The neutral H_i defect in tetragonal Si4TaZr5 (P4/m) (relative to the pure elements, supercell of 30 atoms) was studied in MACE-MPA-0 (machine-learned potential), where its ΔEf equals -0.78 eV. The Sc_Zr defect in orthorhombic Si2Zr (Cmcm) (dopant: Sc, 10%) was studied in rev-vdW-DF2, where its mean density of states in a window of roughly ±0.4 eV centred on EF equals 0.239 states/eV per atom. Within PET-OMAD-S+D3(BJ) (machine-learned potential), I substituting for Te (next to 3 Sb) in BiSb2Te3 (P-3m1) (1 in 18) is found to have a substitution energy E_sub of -0.21 eV. monoclinic PtS3Se7Sn4 (Cm) was studied in HSE06 (remark: doubtful: differences from other cells or methods may come from unequal k-meshes, smearings or other settings), where its reciprocal of the direction-averaged inverse hole effective mass equals 0.607 mₑ. Within PET-OMAD-S (machine-learned potential), monoclinic MgSeTe3Zn3 (Cm) is found to have a Hill-averaged shear modulus GH of 19.55 GPa, an aggregate Young's modulus Y (VRH) of 51.44 GPa, a Poisson's ratio from the Hill-averaged bulk and shear moduli of 0.316, an isotropic aggregate VP of 3.771 km/s, a polycrystalline shear wave velocity of 1.956 km/s and a θD^el of 215.4 K. The neutral Vac_Ti defect in tetragonal IrTiV2 (P42/mmc) (supercell size: 32 atoms) was studied in r2SCAN+SOC, where its mean density of states in a window of roughly ±0.4 eV centred on EF equals 0.824 states/eV per atom. Within HSE06, the N_O defect (site 1 of 8) in monoclinic HfNb2O8Ti (Pm) (substituted fraction x = 1/16) (remark: doubtful) is found to have a substitution energy E_sub of 1.89 eV. Experiment gives CuInSe2 (chalcopyrite, I-42d) a bulk modulus of 53.6 GPa. Within PET-MAD-S 1.6+D3(BJ) (machine-learned potential), CuInSe2 (C2) is found to have a bulk modulus B0 of 28 GPa. The neutral V_Fe defect in rhombohedral CrFe3Nb2 (R-3m) (supercell size: 24 atoms) was studied in r2SCAN (remark: doubtful), where its mean density of states in a window of roughly ±0.4 eV centred on EF equals 1.008 states/eV per atom, its degree of spin polarisation around EF equals 4.42 %, its total magnetic moment per cell equals 15.83 μ_B and its largest local magnetic moment (spin contribution) equals 2.162 μ_B. A freestanding sheet of triclinic Sb2SeTe2 (P-1) (2-layer) was studied in r2SCAN+D3(BJ), where its mean distance to the closest neighbouring atom equals 2.921 angstrom, its geometric thickness (center to center of the outermost atoms) equals 17.59 angstrom and its average interlayer distance d equals 10.19 angstrom. Within optB88-vdW, the Ag_Ca defect in tetragonal AsCa2Cs2P (P4mm) (substituted fraction x = 1/8) is found to have a total magnetic moment per cell of 0.945 μ_B and a largest local magnetic moment (spin contribution) of 0.071 μ_B. Cd3ZnS2Se2 (Amm2) was studied in HSE06 (remark: doubtful: it includes the strain energy of another functional's geometry), where its formation energy per atom equals -0.59 eV/atom. Within LDA, Sc4Pd4SnPb (P4/m) (remark: doubtful: it includes the strain energy of another functional's geometry) is found to have a formation energy per atom of -0.88 eV/atom. A (110)-oriented surface of cubic AlCo2Mo (Fm-3m) (8.2 Å slab) was studied in r2SCAN, where its mean distance to the closest neighbouring atom equals 2.454 angstrom, its extent of the slab's atomic coordinates along the surface normal equals 6.406 angstrom and its minimum atomic pair distance r_min equals 2.407 angstrom. The neutral Si_Mn defect in tetragonal FeLaMnSi2 (I-4m2) (supercell size: 25 atoms) was studied in HSE06, where its mean density of states in a window of roughly ±0.4 eV centred on EF equals 0.295 states/eV per atom, its degree of spin polarisation around EF equals -25.92 %, its total magnetic moment per cell equals 28.22 μ_B and its largest local magnetic moment (spin contribution) equals 3.832 μ_B. The Al_Ge defect (site 2 of 3) in hexagonal Ge6Mn6Sm (P6/mmm) (substituted fraction x = 1/18) was studied in PBEsol, where its mean density of states in a window of roughly ±0.4 eV centred on EF equals 1.171 states/eV per atom and its largest local magnetic moment (spin contribution) equals 5.233 μ_B. Within PBEsol, tetragonal Br5ClCs2Ir (I4mm) is found to have a volume of 32.0 Å³ per atom. Within HSE06, a (0001)-oriented surface of hexagonal FePt3 (P63/mmc) (8.9 Å slab) is found to have a computed band gap Eg of 0.00 eV. Within PET-OMat-S (machine-learned potential), a (11-20)-oriented surface of trigonal Co3NiRu2 (P3m1) (6.5 Å slab) is found to have a specific surface energy of 2.56 J m-2. Within HSE06, the neutral Vac_C defect (next to 5 Ti and 1 V) in monoclinic C3N3Ti5V (Pm) (supercell size: 24 atoms) is found to have a mean density of states in a window of roughly ±0.4 eV centred on EF of 0.333 states/eV per atom. The Al_Mg defect (next to 3 S and 1 Te) in trigonal MgS2Te2Zn3 (P3m1) (substituted fraction x = 1/6) was studied in PBEsol, where its computed E_gap (HOMO-LUMO) equals 0.000 eV. Y2CoIr2Rh (C2/m) was studied in LDA, where its formation energy per atom equals -0.71 eV/atom. Within RS-DDH, tetragonal ordered Si0.25Ge0.75O2 (P-4) is found to have a computed band gap Eg of 8.28 eV. Within r2SCAN, a (10-10)-oriented surface of hexagonal Cu3Ir (P63/mmc) (9.0 Å slab) is found to have a mean distance to the closest neighbouring atom of 2.521 angstrom, an extent of the slab's atomic coordinates along the surface normal of 7.373 angstrom and a minimum atomic pair distance r_min of 2.501 angstrom. The neutral B_i defect in tetragonal Nb3Pd2 (I4/mmm) (supercell size: 25 atoms) was studied in r2SCAN+D3(BJ)-ATM, where its mean density of states in a window of roughly ±0.4 eV centred on EF equals 0.672 states/eV per atom. The neutral Se_Cd defect (site 5 of 6) in monoclinic ordered CdSe0.875Te0.125 (Pm) (supercell size: 32 atoms) was studied in HSE06, where its computed max. energy gap near EF equals 1.495 eV and its computed E_gap (HOMO-LUMO) equals 1.495 eV. monoclinic Cl2CsCu2I (P21/m) was studied in GAM (remark: doubtful: it includes the strain energy of another functional's geometry), where its formation energy per atom equals -0.90 eV/atom. Within HSE06, monoclinic ordered GaP0.75Sb0.25 (Cm) is found to have a volume of 22.3 Å³ per atom. A (010)-oriented surface of orthorhombic InSn5 (Cmmm) (21.6 Å slab) was studied in LDA (VWN) (remark: doubtful), where its mean density of states in a window of roughly ±0.2 eV centred on EF equals 0.599 states/eV per atom. A freestanding sheet of trigonal BrCrSe (P3m1) (2-layer) was studied in rVV10+SOC, where its magnetic moment equals 1.00 μB/atom. A (101)-oriented surface of tetragonal Mg2Pd (I4/mcm) (4.2 Å slab) was studied in PBEsol, where its WF equals 3.65 eV. Within PBEsol, orthorhombic BiCa2Na3O6 (Fddd) is found to have a formation energy per atom of -2.02 eV/atom.